Computed values

r2SCAN + spin-orbit coupling gives KHC<sub>3</sub>O<sub>2</sub> in P2<sub>1</sub>/c, #14 (remark: The holes are so heavy that they may hop rather than move in bands, which the calculation assumes) an intrinsic thermopower at 900 K of -379 μV/K.

DFT-r2SCAN gives Ti<sub>4</sub>Zn<sub>5</sub>Ga<sub>2</sub> in P2/m, #10 a T<sub>CW</sub> of 127 K.

DFT-r2SCAN gives Ba2AgAu6Ga in R-3m a principal component of the electric field gradient at the gold site of -25.7 ×10²¹ V/m², a η of the EFG at Au of 0.30, an abs(C<sub>Q</sub>) for Au of 340 MHz and an Au NQR frequency ν<sub>NQR</sub> (highest line) of 172 MHz.

DFT-r2SCAN gives sodalite-type Na<sub>4</sub>Ga<sub>3</sub>Ge<sub>3</sub>O<sub>12</sub>(BH<sub>4</sub>) (T = 300 K) an anharmonic phonon linewidth as a percentage of phonon frequency (weighted by heat capacity) of 4.5.

DFT-r2SCAN predicts that Zr<sub>2</sub>AuGe<sub>2</sub> in P4/mbm, #127 has a principal component of the electric field gradient at the gold site of -8.29 ×10²¹ V/m² and a η of the EFG at Au of 0.00.

r2SCAN with HSE06 band edges gives Cl at the O position (ClO) in LiNb<sub>3</sub>O<sub>8</sub> in Cmcm, #63 (Wyckoff 4c, x = 0, y = 0.92, z = 0.25, in the chemical potential limit that most favors the defect) (remark: further charges may be stable) a defect formation enthalpy with the Fermi energy at midgap of -0.63 eV.

HSE06 + spin-orbit coupling gives electrons in W3MoTe6Se2 in P3m1 a maximum PF/τ at 300 K of 3.7 ×10¹⁰ W/(m K² s), a maximum PF/τ at 600 K of 7.5 ×10¹⁰ W/(m K² s) and a maximum PF/τ at 900 K of 10 ×10¹⁰ W/(m K² s).

HSE06 + spin-orbit coupling predicts that hole carriers in Ta<sub>2</sub>PdSe<sub>2</sub>S<sub>4</sub> in C2/m, #12 has a S (300 K, doping 1e+21 cm⁻³) of 6 μV/K.

r2SCAN+rVV10 gives Sb3Te2S2 in C2/m a lowest plasmon excitation energy of 16.60 eV and a spectral width of the hyperbolic regime of 0.59 eV.

DFT-r2SCAN predicts that the 197Au Mössbauer spectrum of La<sub>2</sub>Ir<sub>3</sub>AuSn<sub>4</sub> in P-4m2, #115 has an Au quadrupole splitting of 0.68 mm/s, a principal component of the electric field gradient at the gold site of 6.43 ×10²¹ V/m² and a η of the EFG at Au of 0.00.

DFT-r2SCAN gives Hf<sub>3</sub>AuC in Cmcm, #63 a principal component of the electric field gradient at the gold site of 32.5 ×10²¹ V/m², a η of the EFG at Au of 0.58, an abs(C<sub>Q</sub>) for Au of 429 MHz, an Au NQR frequency ν<sub>NQR</sub> (highest line) of 227 MHz and a η of the EFG at C of 0.59.

DFT-r2SCAN gives Ti<sub>3</sub>VMn<sub>2</sub> in P4/mmm, #123 a partial DOS of Ti 3d states at E<sub>F</sub> per eV and Ti atom of 0.85, a partial DOS of V 3d states at E<sub>F</sub> per eV and V atom of 0.68 and a partial DOS of Mn 3d states at E<sub>F</sub> per eV and Mn atom of 0.99.

r2SCAN+U gives BaMoSbO<sub>6</sub> in P312, #149 a r.m.s. amplitude of thermal vibration of O along the c-axis at T = 298 K of 0.102 Å and an rms displacement of O perpendicular to c at 298 K of 0.100 Å.

r2SCAN+rVV10 predicts that C18H22Br4Hg2S2 in P-1 has a principal component of the electric field gradient at the mercury site of 28.0 ×10²¹ V/m², a η of the EFG at Hg of 0.79, an abs(C<sub>Q</sub>) for Hg of 262 MHz and a Hg NQR frequency ν<sub>NQR</sub> (highest line) of 144 MHz.

DFT-r2SCAN predicts that Cs<sub>2</sub>DyNp<sub>3</sub>O<sub>12</sub> in R-3m, #166 has a SOC-corrected formation energy of -3.018 eV atom⁻¹.

DFT-r2SCAN predicts that Ta<sub>2</sub>VPt in Ama2, #40 has a η of the EFG at V of 0.10, a principal component of the electric field gradient at the platinum site of -4.50 ×10²¹ V/m² and a η of the EFG at Pt of 0.42.